Simulation summary

Compound & Space group & System & Functional & Remark & Result \\
\hline
polar orthorhombic HfO2 & Pca21, no. 29 & Y_Hf–F_O center, charge +1, spin 1/2, on the O site with 3 Hf at a mean 2.10 Å, about C1 symmetry, nucleus: Hf with 7 O at 2.09 to 2.23 Å, 2.12 Å from the atom with the most spin & HSE06 & the electron may be partly the host's own & net spin on the atom (in its Voronoi cell) -0.010 electrons; net s spin on the atom (in its PAW sphere) -0.001 electrons; net p spin on the atom (in its PAW sphere) -0.001 electrons; net d spin on the atom (in its PAW sphere) -0.010 electrons \\
amorphous In-Zn-O with In:Zn = 1:5 & - & In atom (bonded to 5 O; 3.08 Å from the defect) at an O vacancy holding two H (charge 0; as two H on metals; the missing O was bonded to 4 Zn; nearest metals Zn at 1.7 Å, Zn at 2.0 Å, Zn at 2.1 Å, Zn at 2.6 Å and In at 3.1 Å) & HSE06 on r²SCAN geometries & such values missed their lab check, which had only other elements; a learned potential made the glass & quadrupole coupling C_Q of ¹¹⁵In -200 MHz \\
protonolysis reaction InCl3 + HN(CH3)2 → In(N(CH3)2)Cl2 + HCl in the gas phase & - & - & ωB97X-D3(BJ) & - & In-N distance (new bond in the first product) 1.98 Å; In-N Mayer bond order (new bond in the first product) 1.10; Hirshfeld charge on the In in the first product 0.66 e; H-Cl distance (new bond in the second product) 1.28 Å; H-Cl Mayer bond order (new bond in the second product) 0.99 \\
amorphous In-Zn-O with In:Zn = 2:1 & - & In atom (bonded to 5 O; 3.91 Å from the defect) at two interstitial H from a split H2 (charge 0; as one H on metal and a hydroxyl; the metals nearest to either H are Zn at 1.7 Å, In at 2.1 Å, In at 2.6 Å, In at 2.8 Å and In at 2.9 Å) & LAK on r²SCAN geometries & such values missed their lab check, which had only other elements; a learned potential made the glass; the sign means little, as η is near 1 & quadrupole coupling C_Q of ¹¹⁵In 169 MHz \\
ZnO(10-10) (wurtzite, clean surface) & - & surface Zn atom (bonded to 3 O, and to N of the adsorbate; level with the adsorbate-free surface's top heavy atom; one of 2 alike) beside the adsorbed product of the step ZrCp(NMe2)3 → Zr(C5H5)(NMe2)2* + NMe2*, surface coverage 0.75 nm⁻² & r²SCAN+rVV10 & the product may have lower forms & shortest bond length Zn-O 1.90 Å; longest bond length Zn-O 2.15 Å; bond length Zn-N (to the adsorbate) 2.02 Å \\
amorphous Al2SiO5 network & - & reaction Al-O + HCl → Al-Cl + H-O of one molecule with one Al-O bond, one bond chosen for a low-lying TS, d(Al–O) = 1.92 Å, ∠Al–O–Al = 124° and 127° from this bond, 5 O on the attacked Al, 3 Al on the leaving O & r²SCAN+rVV10 & barely checked against measurements; a learned potential made the glass; probably about 0.2 eV too low, to judge by coupled cluster on molecules; the search is unsure in glasses with a metal & transition-state energy (relative to the free gas and the empty glass) -0.30 eV; activation barrier (from the molecule's lowest state beside the bond) 0.35 eV \\
SnF4(001) facet & - & ligand transfer F* + TiCl4 → Cl* + TiFCl3, which hands Cl to a top Sn atom (originally bonded to 6 F; already with 1 Cl in place of as many F), 1.65 nm^2 surface supercell & r²SCAN+rVV10 & the product has a lower form & zero-point correction to the reaction energy (from the separated reactants to the separated products) 0.01 eV \\
a Si dangling bond (backed by two O and one Si) with P in place of the Si near the interface of SiO2 on Si(001) (model 2) & - & 0.9 Å into the amorphous SiO2 from interface 1 & HSE06 & one site in one model; shallow levels aren't counted & stable charge across the gap of Si 0.00 e \\
β-Si3N4(0001) slab terminated by 6.0 NH2 and 6.0 NH per square nanometer of surface & - & Si atom (in Cl4H3N2Si2; bonded to 3 Cl and Si) of the adsorbed product of the step N-Si(SiCl3)Cl2* + N2H4 → N-Si(SiCl3)Cl(NHNH2)* + HCl (earlier: Si2Cl6 binds at N-H and loses Cl as HCl; SiCl3 = trichlorosilyl), surface coverage 0.67 nm⁻² & r²SCAN ΔSCF on r²SCAN+rVV10 geometries & its lab check passed, but had no case like this; the product may have lower forms & core-level Si 2p3/2 binding energy (from the vacuum level of the adsorbate-free surface, calibrated to one measured line) 107.25 eV; core-level Si 2p3/2 binding-energy shift (relative to the substrate's own line) 2.58 eV; initial-state part of the Si 2p3/2 shift (relative to the substrate's own line) 2.49 eV; final-state (screening) part of the Si 2p3/2 shift (relative to the substrate's own line) 0.09 eV \\
hexagonal La2O3 & - & Ge_La–Ge_La center, charge +1, spin 1/2, about C1 symmetry, nucleus: Ge with 3 O at 1.80 to 1.87 Å, part of the defect and with the most spin & PBEsol on HSE06 geometries & this charge is never the stable one & quadrupole coupling eQVzz/h of ⁷³Ge -23.1 MHz; net spin on the atom (in its Voronoi cell) 0.437 electrons \\
SiMe4 adsorbed on Ge(100)-(2×1), with one OH and one H on each dimer, and every OH on the same side of the row & - & coverage 0.78 per nm², intact & r²SCAN+rVV10 & not checked against measurements & adsorption energy (negative if bound) -0.38 eV \\
formation of CH3CC* and H* from CH3CCH* on the Al/Ni-terminated NiAl(110) slab with Al(CH3) preadsorbed at a surface density of 5.3 nm⁻² & - & cell cross-section 0.94 nm^2 & rev-vdW-DF2 & not checked against measurements & reaction energy (each species adsorbed separately) 0.44 eV \\
Mo_Al defect near the amorphous Al2O3/1L MoS2 interface & - & 2.3 Å from interface 1 in a-Al2O3, coordinated by 4 O & r²SCAN+rVV10 & one site in one model; one charge is only metastable; includes a wider rearrangement of the stack; not converged with the cell's size; a broken-symmetry spin state; its depth differs with its charge; the same calculation in HSE06 missed its lab check & transition level above valence band of monolayer MoS2 (0/-1) 2.35 eV \\
ordered Hf0.5Zr0.5O2 & Pc, no. 7 & Ta_Hf–Al_Hf center, polar orthorhombic phase, Hf and Zr in alternate (001) planes, charge 0, atom: Ta with 7 O at 1.93 to 2.25 Å, part of the defect & HSE06 ΔSCF on r²SCAN geometries & such values missed their lab check, which had only other elements; the frozen core may make Ta's shifts 10 to 20% too large & core-level Ta 4f binding-energy shift (relative to Ta on Hf's site at charge +1) -0.38 eV \\
baddeleyite (ZrO2) & - & W_Zr defect, charge +1, spin 1/2, about C1 symmetry, nucleus: O with 1 W at 1.91 Å and 2 Zr at 2.18 to 2.21 Å, 1.91 Å from the atom with the most spin & PBEsol on HSE06 geometries & - & isotropic ¹⁷O hyperfine coupling a 3.31 MHz; axial ¹⁷O hyperfine coupling b (A∥ = a + 2b) -5.80 MHz; quadrupole coupling eQVzz/h of ¹⁷O 2.54 MHz; net spin on the atom (in its Voronoi cell) 0.037 electrons \\
(2×1)-reconstructed Si(100) surface with each dimer atom capped by one Cl & - & C atom (in C4H11O3P; bonded to 2 H and 2 C; C-C 1.52 to 1.53 Å) of reacted BuPO3H2 (bonded to the surface, from which Cl came loose), surface coverage 0.42 nm⁻² & HSE06 ΔSCF on r²SCAN+rVV10 geometries & its lab check passed, but had no case like this; other products may be lower & core-level C 1s binding energy (from the vacuum level of the adsorbate-free surface, calibrated to one measured line) 290.38 eV \\
protolytic elimination of HBr from TaHBr4 + H2 to form TaH2Br3 in the gas phase & - & - & transition-state theory with Eckart tunneling on PBE0-D3(BJ)//ωB97X-D3(BJ) & the same calculation in ωB97M-V missed its lab check on rates & log10 of the rate constant in cm³ molecule⁻¹ s⁻¹ (100 °C, high-pressure limit) -29.5; log10 of the rate constant in cm³ molecule⁻¹ s⁻¹ (200 °C, high-pressure limit) -25.6; log10 of the rate constant in cm³ molecule⁻¹ s⁻¹ (300 °C, high-pressure limit) -23.1; log10 of the rate constant in cm³ molecule⁻¹ s⁻¹ (400 °C, high-pressure limit) -21.4 \\
amorphous Ga-Zn-O with Ga:Zn = 1:5 & - & O atom (of a hydroxyl; neighbours Zn at 1.92 Å (which has 4 O), Zn at 1.95 Å (4 O); H at 0.991 Å; 0.99 Å from the defect) at interstitial H (charge +1; as a hydroxyl; nearest metals Zn at 2.5 Å, Zn at 2.5 Å, Zn at 2.6 Å, Zn at 2.8 Å and Zn at 2.9 Å) & r2SCAN & such values missed their lab check; a learned potential made the glass; includes a lasting rearrangement of the glass & quadrupole coupling C_Q of ¹⁷O -5.46 MHz; field-gradient asymmetry η 0.72 \\
AlN & - & V_N–Hf_Al center, charge +1, spin 1/2, about Cs symmetry, nucleus: N with 4 Al at 1.86 to 1.91 Å, 4.23 Å from the atom with the most spin, mean of 2 alike & HSE06 & - & principal ¹⁴N hyperfine value (smallest in size) 1.65 MHz; principal ¹⁴N hyperfine value (middle in size) 1.73 MHz; principal ¹⁴N hyperfine value (largest in size) 3.07 MHz; core-polarization part of the isotropic ¹⁴N hyperfine coupling -0.30 MHz \\
supported cluster of 3 indium atoms on bare β-Mo2N(001) & - & lowest-energy structure found, unreacted with the surface & r²SCAN+rVV10 & this method missed its lab check; the slab's magnetism may be an artefact & binding energy per atom against isolated adatoms (positive if bound) 0.13 eV; energy to detach one atom as an isolated adatom 0.38 eV; binding energy per atom against free atoms (positive if bound) 3.27 eV \\
rhombohedral ZnInGaO4 & R3m, no. 160 & Ir_Zn defect & DD-RSH-CAM & - & emission width at 300 K (hole capture at charge +2) 0.76 eV \\
WF6/RuO2(110) adsorption system with a bare substrate & - & adsorbed without dissociation, 0.85/nm² & r²SCAN+rVV10 & partly dissociated, with a bond stretched by over 18%; the slab's magnetism is unchecked; the slab's magnetism is probably much exaggerated & deformation energy of the surface 0.67 eV; deformation energy of the adsorbate 3.56 eV; interaction energy of the deformed adsorbate and surface -5.73 eV; nonlocal dispersion term of the adsorption energy -0.47 eV \\
orthorhombic ZrSi2 & Cmcm, no. 63 & C diffusing interstitially & r²SCAN+rVV10 on rescaled r²SCAN geometries & not checked against measurements; one hop wasn't confirmed by a DFT saddle, so a barrier may be higher & migration barrier for diffusion along [001] (without zero-point energy) 1.19 eV; migration barrier for diffusion along [001] (with zero-point energy from r2SCAN) 1.15 eV \\
bare β-Ga2O3(010) & - & ordered monolayer of the alcohol C18H38O (R-OH → RO* + H*, R = octadecyl, H* on a surface anion), 3-molecule cell, 4.37 molecules/nm² & rev-vdW-DF2 & - & number of gauche bonds in the tails 0 per cell; mean number of bonds to the surface 1.33 per molecule; mean bond length from the molecule's O to the surface's Ga 1.92 Å \\